Computed values

RPBE predicts that an ordered alloy with W substituting for 1 of 16 Ru atoms in Ru (P6_3/mmc) (electrically neutral P-6m2 cell of Ru15W, tensile test along [0001], fully relaxed apart from the imposed strain) has a Cauchy stress at 1% tensile strain of 5.14 GPa, a Cauchy stress at 2.5% tensile strain of 12.3 GPa, a Cauchy stress at 5% tensile strain of 22.9 GPa, a Cauchy stress at 7.5% tensile strain of 31.8 GPa, a Cauchy stress at 10% tensile strain of 38.6 GPa and a Cauchy stress at 11.2% tensile strain of 40.9 GPa.

RPBE predicts that an ordered alloy with Sn substituting for 1 of 8 Ga atoms in GaAs (F-43m) (electrically neutral F-43m cell of Ga7SnAs8, tensile test along [111], fully relaxed apart from the imposed strain) has a Cauchy stress at 15% tensile strain of 8.13 GPa, a Cauchy stress at 16.2% tensile strain of 8.07 GPa and a Cauchy stress at 17.5% tensile strain of 7.80 GPa.

r²SCAN predicts that cubic CuBe (Pm-3m) (under uniaxial tension along [110], all other stress components relaxed) (remark: past the first instability in r2SCAN) has a Cauchy stress at 22.5% tensile strain of 31.6 GPa and a Cauchy stress at 25% tensile strain of 30.6 GPa.

r²SCAN gives an ordered alloy with Cu substituting for 1 of 8 Ti atoms in TiN (Fm-3m) (electrically neutral R3m cell of Ti7CuN8, tensile test along [100], fully relaxed apart from the imposed strain) (remark: the cell distorts with no load, and only one orientation of that was followed) a Cauchy stress at 1% tensile strain of 3.37 GPa, a Cauchy stress at 2.5% tensile strain of 8.12 GPa, a Cauchy stress at 5% tensile strain of 14.9 GPa, a Cauchy stress at 6.2% tensile strain of 17.1 GPa, a Cauchy stress at 7.5% tensile strain of 18.5 GPa and a Cauchy stress at 8.8% tensile strain of 18.8 GPa.

RPBE gives hexagonal NbSi2 (P6_222) (C40, tension ∥ [0001], all other σ_ij = 0) a Cauchy stress at 15% tensile strain of 31.6 GPa.

GGA-PBEsol predicts that an ordered alloy with Cd substituting for 1 of 16 Mo atoms in Mo (Im-3m) (Mo15Cd cell in Pm-3m, no net charge, uniaxial-stress tension in [100], other stress components zero) has a Cauchy stress at 12.5% tensile strain of 22.0 GPa and a Cauchy stress at 15% tensile strain of 20.7 GPa.

optB88-vdW predicts that trigonal SnS2 (P-3m1) (1T polytype, pulled in tension in the [2-1-10] direction, other stresses relaxed) (remark: past the first instability in r2SCAN+rVV10) has a Cauchy stress at 17.5% tensile strain of 9.29 GPa, a Cauchy stress at 20% tensile strain of 9.72 GPa, a Cauchy stress at 22.5% tensile strain of 10.0 GPa, a Cauchy stress at 25% tensile strain of 10.2 GPa, a Cauchy stress at 27.5% tensile strain of 10.3 GPa and a Cauchy stress at 30% tensile strain of 10.2 GPa.

GGA-PBEsol gives cubic Al3Sc (Pm-3m) (L1_2 structure, at 4 GPa hydrostatic pressure, uniaxial tension along [100], other stresses relaxed, stress and strain measured from the pressurized state) (remark: past the first instability in r2SCAN) a Cauchy stress at 15% tensile strain of 17.7 GPa, a Cauchy stress at 17.5% tensile strain of 18.6 GPa, a Cauchy stress at 20% tensile strain of 19.8 GPa, a Cauchy stress at 22.5% tensile strain of 20.8 GPa, a Cauchy stress at 25% tensile strain of 21.5 GPa and a Cauchy stress at 27.5% tensile strain of 21.9 GPa.

GGA-PBEsol predicts that cubic CdTe (F-43m) (under uniaxial strain perpendicular to (111), in-plane lattice parameters fixed) has a Cauchy stress at 15% tensile strain of 6.40 GPa, a Cauchy stress at 15.8% tensile strain of 6.32 GPa, a Cauchy stress at 16.5% tensile strain of 6.16 GPa and a Cauchy stress at 18% tensile strain of 5.73 GPa.

r²SCAN gives an ordered alloy with Si substituting for 1 of 8 P atoms in InP (F-43m) (electrically neutral F-43m cell of In8P7Si, tensile test along [111], fully relaxed apart from the imposed strain) a Cauchy stress at 15% tensile strain of 11.9 GPa, a Cauchy stress at 17.5% tensile strain of 12.2 GPa, a Cauchy stress at 18.8% tensile strain of 12.0 GPa and a Cauchy stress at 20% tensile strain of 10.4 GPa.

RPBE gives RuSi (Pm-3m) (in tension along [210], other stresses relaxed) (remark: past the first instability in r2SCAN) a Cauchy stress at 7.5% tensile strain of 17.5 GPa, a Cauchy stress at 10% tensile strain of 21.3 GPa, a Cauchy stress at 12.5% tensile strain of 23.6 GPa, a Cauchy stress at 15% tensile strain of 24.9 GPa, a Cauchy stress at 17.5% tensile strain of 25.4 GPa and a Cauchy stress at 20% tensile strain of 24.6 GPa.

GGA-PBEsol gives an ordered alloy with Zr substituting for 1 of 16 W atoms in W (Im-3m) (W15Zr cell in Pm-3m, no net charge, uniaxial-stress tension in [100], other stress components zero) a Cauchy stress at 1% tensile strain of 4.18 GPa, a Cauchy stress at 2.5% tensile strain of 9.92 GPa, a Cauchy stress at 5% tensile strain of 17.4 GPa, a Cauchy stress at 7.5% tensile strain of 23.0 GPa, a Cauchy stress at 10% tensile strain of 26.5 GPa and a Cauchy stress at 12.5% tensile strain of 28.4 GPa.